DFT results

At the r2SCAN + spin-orbit coupling level, valence-band holes in Ca2F6Pd [Cmce] (remark: The undoped crystal's own electrons and holes change the coefficient by 10 μV/K or more up to 10¹⁸ per cm³ at 900 K, and the second set's often at heavier doping and lower temperature too. Those values hang on the gap, and on giving electrons and holes the same relaxation time. r2SCAN usually makes a gap too narrow. HSE06 gives these bands a gap of 3.76 eV; The holes are so heavy that they may hop rather than move in bands, which the calculation assumes) shows a Seebeck coefficient at 600 K (doping 1e+18 per cm³) of 830 μV/K, a Seebeck coefficient at 600 K (doping 1e+19 per cm³) of 632 μV/K, a Seebeck coefficient at 600 K (doping 1e+20 per cm³) of 433 μV/K and a Seebeck coefficient at 600 K (doping 1e+21 per cm³) of 230 μV/K.